DFT results

B3LYP-D4/C-PCM run on TS-1 of Si-Si bond breaking by the HF2⁻ anion in the silicon model cluster Si(SiH3)(OH)2-SiH3 in aqueous solution, 4 further explicit waters, etchant at 1 mol/L, associative path; at this point: Si-F forms and H transfer finished: silicon–silicon separation along the bond to the leaving group = 2.345 angstrom, imaginary-mode frequency ν_i (magnitude) = 58 cm-1, interatomic distance r(Si-F) for the developing bond = 2.285 angstrom, entering group–reaction centre–leaving group angle = 76 degrees
ωB97M-V/C-PCM//B3LYP-D4 run on In–O bond cleavage in InCl2(H2O)-OIn(OH)2(H2O) (a cluster model of In2O3) by H3PO4 in aqueous solution, pathway with the entering group first bound to the metal, at 1 M etchant with 3 more explicit waters (remark: this method missed its lab check; the metal has fewer neighbors than in many solids, so may react far more easily than its film; the metal may hold too few waters; ωB97M-V's barriers on metals are below measured ones; forms with a further bridge, which can be much lower, were left out) finished: largest free energy barrier at 25 °C measured from the reactants or any preceding minimum = 42.2 kJ/mol, lg(k/s⁻¹) per bond from Eyring theory at 25 °C and c(etchant) = 1 mol/L = 5.4
r2SCAN+rVV10 with HSE06 band edges + a polaron self-interaction correction run on MgZnSe2 in #115, point defect Li(Mg), ordered alloy, at the chemical-potential limit that minimizes the defect formation energy, μ_Li = -2.1 eV and μ_Mg = -2.88 eV referenced to the elements (remark: not checked against measurements) finished: formation energy at the VBM for charge state 0 = 1.00 eV
r²SCAN run on 2H-moly disulfide, nearest-neighbor C(S)–Se(S) pair, 2H polytype, at the measured lattice, charge 0, C3v symmetry, local vibrational mode: the 3rd highest of 3, mostly of atoms other than the defect's C, 2-fold degenerate, in a phonon gap (remark: its lab check passed, but had no case like this) finished: Δω_harm (¹²C→¹³C at defect C) = -0.2 cm-1
PBEsol on HSE06 geometries run on cubic Y2O3 in Ia-3, Ge on Y's site next to Hf on Y's site, charge -1, spin 1/2, on the Y site with 6 O at a mean 2.28 Å and the Y site with 6 O at a mean 2.28 Å, about C1 symmetry finished: total spin population on the Ge atoms = 0.49 electrons, total spin population on the Hf atoms = 0.00 electrons, total spin population on the O atoms = 0.31 electrons, total spin population on the Y atoms = 0.20 electrons
r2SCAN-D4/SMD//B3LYP-D4 with no outer waters run on aqueous conversion of [Zr(C5H7O2)2(OH)2] (distorted octahedral, singlet, ligand bound by 4 carbonyl O) to [Zr(C5H7O2)2(OH)2(H2O)] (pentagonal bipyramidal, singlet, ligand bound by 4 carbonyl O), balanced by liquid water; ligand, in any protonation state: acetylacetonate (remark: not checked against measurements) finished: ΔG⦵ at 25 °C = 15.6 kJ/mol
LAK on r2SCAN geometries run on amorphous form of Ga2O3, H atom (neighbours Ga at 1.70 Å (which has 4 O), Ga at 1.71 Å (2 O); nearest O at 2.37 and 2.58 Å) at an O vacancy holding one H (charge 0; as H on metal; the missing O was bonded to 3 Ga; nearest metals Ga at 1.9 Å, Ga at 2.2 Å, Ga at 2.3 Å, Ga at 3.0 Å and Ga at 3.5 Å) (remark: a learned potential made the glass; this form is never the stable one in HSE06) finished: s-channel spin population in the atom's projector augmented-wave sphere = 0.023 electrons
HISS run on interstitial H near the Al2O3/InP(001) interface, the InP being In-terminated, 0.3 Å into the InP from interface 2, the lower cation-terminated (001) face of InP against Al2O3, bonded to 1 O at charge +1, bonded to 1 O at charge -1, Fermi level at the VBM of InP, against H2 molecules (remark: one site in one model; the H stays a proton, with its electrons on the stack's own atoms; not converged with the cell's size; not checked against measurements) finished: ΔH_f (q = -1) = 2.20 eV
rev-vdW-DF2 run on H2(a) → 2 H(a) over Ru(0001) predosed with F to 11.8 atoms/nm², 1.02 nm² surface supercell (remark: this method missed its lab check on clean surfaces' barriers; it binds differently on the clean surface) finished: ΔE_a,app (covered − clean), with gas-phase reference states = 1.00 eV
r2SCAN+rVV10 run on one Au adatom on the Cu(110) surface biaxially compressed by 1.5% finished: distance to the closest Cu atom at the transition state for the easiest surface hop = 2.43 angstrom, h_TS of the easiest hop (zero at the clean surface's outermost atom) = 1.36 angstrom, atoms-in-molecules (AIM) charge at the saddle point of the minimum-barrier hop = -0.39 e, abs(m_s) of the adatom from Hirshfeld partitioning, saddle point of the lowest-barrier hop = 0.00 μB
r²SCAN run on InAlP2 (P-4m2) with Cd on 3.12% of the Al sites (3.4×10²⁰ cm⁻³), ordered alloy, periodic array of neutral dopants, at the undoped r2SCAN lattice, no spin-orbit coupling (remark: the same calculation in HSE06 missed its lab check) finished: plasma effective mass of holes (undoped host, rigid bands, same carrier density) = 0.589 m_e, unscreened Drude plasma frequency of the pure host with equivalent rigid-band hole doping = 0.893 eV
GGA-PBEsol run on tantalum disilicide in #180, C40-type structure, tensile axis [2-1-10], uniaxial stress state (remark: the same calculation in r2SCAN missed its lab check) finished: ideal strength in tension (first peak of the true stress vs. strain curve) = 30.3 GPa
r²SCAN run on polar orthorhombic (Pca21) ZrO2, (011) film at -3% biaxial strain, uniform polarization reversal with oxygen crossing the cation planes, through Pbcm (remark: not checked against measurements) finished: ferroelectric switching barrier = 127.1 meV per formula unit, spontaneous polarisation along c, taken as half the switched charge = 65.3 μC/cm²
HSE06 (partly with r2SCAN force constants) + T-matrix and Boltzmann transport run on cubic gallium monophosphide, point defect Cl(P), uncharged defect, chlorine relaxed away from the ideal site (remark: the same calculation in r2SCAN missed its lab check; rough, as it's largely extrapolated to long waves; rough, as an atom is too loosely held to be harmonic) finished: phonon heat conductivity for 1 × 10²¹ defects per cubic centimeter at 300 K = 8.57 W/(m K)
HSE06 on r2SCAN+rVV10 geometries run on wurtzite AlN co-doped with Ca (8.33% of cation sites) and Hf (8.33% of cation sites), ε = -2% (biaxial), (0001) film, Al40Ca4Hf4N48 SQS supercell, collective wurtzite-to-wurtzite inversion via the layered-hexagonal geometry finished: calculated band gap (at the transition state) = 3.1 eV
r²SCAN run on Nb at the coincidence interface of Cu(111) with N-terminated TiN(111), one solute atom per 0.66 nm², matched at 4:3 surface cells, rotated by 30°, TiN strained by -2.4% and -2.4% (remark: this method missed its lab check; an idealized interface, with no sites tried inside the TiN; may depend strongly on the coverage; the two sides sheared, so it depends on the coverage) finished: free-surface minus interface segregation energy per solute atom (Rice-Wang, negative = embrittling), with the solute on the TiN fracture surface = -1.27 eV, ΔW_sep/A, solute on the TiN fracture surface = -0.31 J/m2
r2SCAN+rVV10 run on a-SiO_x with x = 1.75 (simulation cell: Si40O70), one NH3 molecule, guest stationary in the most stable position of one cell, its centre 2.44 Å from the nearest atom of the empty glass, nearest guest–host pair N–Si at 2.13 Å (remark: the glass is a bond-switching model) finished: 7th largest harmonic wavenumber of the guest species with the host immobilized = 720 cm-1, 8th largest harmonic wavenumber of the guest species with the host immobilized = 670 cm-1, 9th largest harmonic wavenumber of the guest species with the host immobilized = 290 cm-1, 10th largest harmonic wavenumber of the guest species with the host immobilized = 240 cm-1, 11th largest harmonic wavenumber of the guest species with the host immobilized = 220 cm-1, 12th largest harmonic wavenumber of the guest species with the host immobilized = 160 cm-1
HSE run on alpha-Al2O3 in R-3c, Ca on Al's site next to Zr on Al's site, charge +1, spin 1/2, about C1 symmetry, nucleus: O with 4 Al at 1.86 to 1.98 Å, 2.61 Å from the atom with the most spin finished: smallest-magnitude principal value of the ¹⁷O hyperfine tensor = 1.11 MHz, intermediate-magnitude principal value of the ¹⁷O hyperfine tensor = 1.14 MHz, ¹⁷O principal hyperfine coupling constant (largest in magnitude) = -11.8 MHz, A_iso^core(¹⁷O) = 3.37 MHz
r²SCAN run on added fluorine atom in amorphous W36Si14N50, one cell, lowest-energy site, neighbours W 2.10 Å, W 2.17 Å, N 2.45 Å, zero-point energy not included (remark: not checked against measurements; a cell of the glass isn't fully settled; a learned potential made the glass) finished: dissolution energy per atom from gaseous F2 at the most stable site = -3.99 eV
r2SCAN with a full core hole run on amorphous InGaZnO_x (In/Ga/Zn molar ratio 2/3/1), hydroxyl's O at interstitial H (charge +1) (remark: such values missed their lab check; a learned potential made the glass; some sites aren't minima in HSE06; some sites include a lasting rearrangement of the glass) finished: mean O K-edge NEXAFS onset of the 6 sites having 3 In as bonded neighbours (threshold of 0.25 Mb, spectra broadened by 1 eV and calibrated to the experimental peak of ZnO) = 533.37 eV, O K-edge absorption onset averaged over the 9 sites bonded to 1 In and 1 Ga (0.25 Mb threshold, 1 eV broadening, calibrated to the measured ZnO peak) = 533.65 eV, O K-edge absorption onset averaged over the 3 sites bonded to 1 In and 2 Ga (0.25 Mb threshold, 1 eV broadening, calibrated to the measured ZnO peak) = 534.13 eV, site-averaged O K-edge XANES onset energy (4 sites with 1 In, 1 Ga, and 1 Zn nearest neighbors, 0.25 Mb cross-section criterion, 1 eV broadening, energy scale aligned with the measured ZnO peak) = 533.62 eV, mean O K-edge centroid energy for 34 sites (528–548 eV window, 1 eV broadening, calibrated against the experimental ZnO peak) = 539.46 eV, spectral centre of mass of the O K-edge absorption (528 to 548 eV, 1 eV smearing, calibrated using the measured peak of ZnO, minimum among 34 sites) = 538.87 eV
rev-vdW-DF2 run on the reaction CH3C* + O* → CH2C* + OH* on Rh(100) (remark: this method missed its lab check) finished: E_TS − E_IS, with the reactants adsorbed separately as the initial state = 1.30 eV
rev-vdW-DF2//r2SCAN+rVV10 run on otherwise H-saturated Ge(001)(2×1), reaction GeCl3* + H* → GeCl2* + HCl(g) (elimination from an adsorbed fragment; the group's Cl leaves with the other site's H) at neighbouring atoms of two dimers in one row (Ge-GeCl3 and Ge-H), surface cell area 2.56 nm² (remark: not checked against measurements) finished: best-site reaction energy, products separated = 1.13 eV
r²SCAN run on antimony at the Σ19 (116)[1-10] symmetric tilt boundary of body-centered cubic Mo, one solute per 0.61 nm² of boundary area (remark: only its sign was checked against measurements) finished: Rice-Wang strengthening energy per solute atom (positive = strengthening, negative = embrittling), solute left at its as-cleaved site = -1.41 eV, segregation-induced change in ideal work of fracture per unit area, solute staying at its as-cleaved site = -0.37 J/m2
HSE run on MgZn7Se8 in F-43m, Ca on Zn's site, an ordered alloy, on the 4b site with 4 Se neighbours at a mean 2.47 Å, with the pure elements as reservoirs (remark: not checked against measurements) finished: formation energy ΔE_f with the Fermi level at the center of the bandgap = -1.48 eV, stable charge state q at midgap E_F = 0.00 e, formation energy at the VBM for charge state 0 = -1.48 eV